Calculated properties

V_O + H near the interface of a-Al2O3 on bixbyite In2O3(001), 1.2 Å into the amorphous Al2O3 from interface 1 | DFT-HSE06 (remark: one site in one model; shallow levels aren't counted; the passivant doesn't stay bonded at the defect; includes a wider rearrangement of the stack; its depth differs with its charge) | charge state stable throughout the bixbyite In2O3 bandgap: 3 e